First-principles data

amorphous Si3N4 with 4.3 NH2 and 4.3 NH per nm², full inhibitor layer of butanal (bound by butanal → C4H8O*, opening a bond of the surface), 1.16 nm² cell, 0.9 molecules per nm²
functional: r²SCAN+rVV10
remark: one more molecule would fit; one patch of a glass that a learned potential made; the slab has a lower form; this layer may not form
highest occupied level of the slab (relative to vacuum): -4.72 eV
lowest unoccupied level of the slab (relative to vacuum): -0.81 eV

unpassivated In0.5Ga0.5As(110) surface, etch step HF(g) → F (on 1 In) + H (on 1 As) (HF splitting its H-F bond, starting over In and As), A_cell = 1.46 nm²
functional: r²SCAN+rVV10
remark: its k-points omit Γ, so the gap may be too wide; the alloy is an ordered stand-in
highest occupied level of the slab (before the step, relative to vacuum): -5.39 eV
lowest unoccupied level of the slab (before the step, relative to vacuum): -3.75 eV

amorphous Al2O3 with 7.2 OH per nm², inhibitor layer of 1-octanethiol (bound by OctSH + OH* → C8H17S* + H2O), 1.11 nm² cell, 0.9 molecules per nm²
functional: r²SCAN+rVV10
remark: one patch of a glass that a learned potential made; the slab has a lower form
highest occupied level of the slab (relative to vacuum): -5.36 eV
lowest unoccupied level of the slab (relative to vacuum): -2.29 eV

hydroxylated hexagonal La2O3(0001), with 10.0 OH per nm², full inhibitor layer of (dimethylamino)trimethylsilane (bound by SiMe3(NMe2) + H* → SiC3H9* + C2H7N), 1.20 nm² cell, 2.5 molecules per nm²
functional: r²SCAN+rVV10
remark: the slab has a lower form; this layer may not form
highest occupied level of the slab (relative to vacuum): -4.91 eV
lowest unoccupied level of the slab (relative to vacuum): -0.76 eV

α-cristobalite SiO2(101) with 4.9 single silanols per nm², after adsorbing 2.5 HF per nm², 1.63 nm² cell
functional: r²SCAN+rVV10
highest occupied level of the slab (relative to vacuum): -8.39 eV
lowest unoccupied level of the slab (relative to vacuum): -1.87 eV

Si0.5Ge0.5(100)-(2×1), one H per dimer atom, with 3.3 HCl nm⁻² adsorbed, 1.23 nm² slab cell
functional: HSE06//r²SCAN+rVV10
remark: a rebuilt layer, which a real surface needn't reach; one random arrangement of the alloy; r2SCAN+rVV10 missed its lab check on level shifts
highest occupied level of the slab (relative to vacuum): -5.76 eV
lowest unoccupied level of the slab (relative to vacuum): -3.77 eV

OH-covered m-ZrO2(-111) with 4.5 nm⁻² bridge-bonded OH, after one-for-one Br-for-OH exchange of 3.0 OH nm⁻², 1.33 nm² slab cell
functional: HSE06//r²SCAN+rVV10
highest occupied level of the slab (relative to vacuum): -7.41 eV
lowest unoccupied level of the slab (relative to vacuum): -2.99 eV

initially bare anatase TiO2(101), after replacing 2.6 O per nm² by 2 F each, 1.16 nm² cell
functional: HSE06//r²SCAN+rVV10
highest occupied level of the slab (relative to vacuum): -9.57 eV
lowest unoccupied level of the slab (relative to vacuum): -5.69 eV

initially bare wurtzite ZnO(10-10) in which 4.5 O per nm² have been substituted by S, 1.34 nm² slab cell
functional: r²SCAN+rVV10
highest occupied level of the slab (relative to vacuum): -5.70 eV
lowest unoccupied level of the slab (relative to vacuum): -5.25 eV

clean bixbyite-type In2O3(111), etch step CH3F(g) → CH3 (on 1 O) + F (on 2 In) (CH3F breaking its C-F bond), A_cell = 1.78 nm²
functional: r²SCAN+rVV10
highest occupied level of the slab (before the step, relative to vacuum): -6.52 eV
lowest unoccupied level of the slab (before the step, relative to vacuum): -5.13 eV
change in the cell's outward dipole (at the transition state, from the surface before the step): 0.39 e Å

hydroxylated monoclinic HfO2(-111), with 2.3 terminal OH and 2.3 bridging OH per nm², after adsorbing 4.6 HCl per nm², 1.31 nm² cell
functional: HSE06//r²SCAN+rVV10
highest occupied level of the slab (relative to vacuum): -8.43 eV
lowest unoccupied level of the slab (relative to vacuum): -2.96 eV

H-covered diamond(100) at 11.9 H atoms/nm², starting from the clean (2×1) symmetric-dimer surface, 1.01 nm² slab cell
functional: HSE06//r²SCAN+rVV10
remark: r2SCAN+rVV10 missed its lab check on level shifts; r2SCAN+rVV10's magnetism here may be an artefact
highest occupied level of the slab (relative to vacuum): -5.11 eV
lowest unoccupied level of the slab (relative to vacuum): -1.71 eV